Computed values

crystal & symmetry & case & theory & remark & surface energy per unit area [J/m²] \\
\hline
ordered In$_{0.25}$Ga$_{0.75}$ & No. 139 & (100) slab, 8.1 Å slab & PET-OMat-S (machine-learned potential) & - & 0.42 \\
niobium(III) nitride (NbN) & No. 109 & (110) slab, 6.1 Å slab & MACE-MPA-0+D3(BJ) (machine-learned potential) & - & 3.36 \\
CsCuF$_{3}$ & No. 127 & (101) slab, 8.4 Å slab & CHGNet 0.3.0 (machine-learned potential) & - & 0.21 \\
BaYIn$_{2}$ & No. 123 & (110) slab, 13.8 Å slab & DFT-r2SCAN & - & 0.67 \\
InGaSSe & P2/m & (100) surface, 9.4 Å film & DFT (LDA) & doubtful: it includes the strain energy of another functional's geometry & 0.54 \\
Pt$_{3}$Te$_{8}$ & No. 148 & (0001) slab, 10.8 Å slab & HISS & doubtful: it includes the strain energy of another functional's geometry & 0.35 \\
Co$_{2}$PdSi$_{2}$ & No. 127 & (100) slab, 6.6 Å slab & vdW-DF-C09 & doubtful: it includes the strain energy of another functional's geometry & 2.81 \\
OsRuP4 & P2/m & (110) surface, 5.0 Å film & DFT-PBEsol & - & 1.14 \\
mitrofanovite Pt$_{3}$Te$_{4}$ & - & (11$\bar{2}$0) slab, 4.0 Å slab & PET-MAD-S 1.6 (machine-learned potential) & - & 0.70 \\
HfTi2N2 & Immm & (010) surface, 4.1 Å film & DFT-HSE06 & doubtful: it includes the strain energy of another functional's geometry & 2.03 \\
La$_{5}$Ag$_{4}$Cu & No. 123 & (101) slab, 7.2 Å slab & MACE-MPA-0 (machine-learned potential) & - & 0.76 \\
In2AlSb3 & Pmmn & (010) surface, 11.7 Å film & DFT-HSE06 & doubtful: it includes the strain energy of another functional's geometry & 0.34 \\
Mn$_{3}$Fe$_{2}$Co & No. 35 & (010) slab, 3.9 Å slab & MEAM (force field) & - & 1.90 \\
TlFeBr3 & Pnma & (001) surface, 15.1 Å film & r²SCAN+rVV10 & doubtful: it includes the strain energy of another functional's geometry & 0.22 \\
ZrNbO$_{4}$ & No. 109 & (110) slab, 9.6 Å slab & MS1 & doubtful: it includes the strain energy of another functional's geometry & 0.82 \\
SrBiAs & Cmcm & (001) surface, 10.8 Å film & SG4 & doubtful: it includes the strain energy of another functional's geometry & 0.54 \\
ordered Hg$_{0.25}$Zn$_{0.75}$S$_{0.75}$Te$_{0.25}$ & No. 156 & (11$\bar{2}$0) slab, 6.0 Å slab & DFT-r2SCAN & - & 0.28 \\
ordered TaW$_{0.5}$Mo$_{0.5}$P$_{2}$ & No. 187 & (11$\bar{2}$0) slab, 6.5 Å slab & DFT-r2SCAN & - & 2.54 \\
zinc metasilicate (ZnSiO$_{3}$) & No. 30 & (010) slab, 14.4 Å slab & DFT-PBEsol & - & 0.97 \\
Co$_{5}$PdNi$_{6}$ & No. 65 & (010) slab, 5.2 Å slab & DFT-PBEsol & - & 2.96 \\
Hf2RuSi2 & P4/mbm & (100) surface, 15.6 Å film & TM & doubtful: it includes the strain energy of another functional's geometry & 2.79 \\
MnFe$_{2}$Ni$_{3}$ & No. 38 & (110) slab, 3.7 Å slab & PET-OMat-S (machine-learned potential) & - & 2.34 \\
Mg$_{3}$Ag$_{3}$Zn$_{2}$ & No. 71 & (100) slab, 5.0 Å slab & HSEsol & doubtful: it includes the strain energy of another functional's geometry & 1.16 \\
LaBiO2Te & I4mm & (100) surface, 8.1 Å film & BEEF-vdW & doubtful: it includes the strain energy of another functional's geometry & 0.73 \\